Calculated properties

formula; system; functional; remark; anisotropic ¹⁹³Ir hyperfine constant b (A∥ = a + 2b) [MHz]
β-Si3N4; Ir_i defect, charge +1, spin 1, about S6 symmetry, nucleus: Ir with 6 N at 2.46 Å and 6 Si at 2.81 Å, part of the defect and with the most spin; DD-PBE0 on HSE06 geometries; "transition-metal guests' couplings missed their lab check; the orbital term is left out, and may be large; the isotropic part lacks core polarization"; -7.53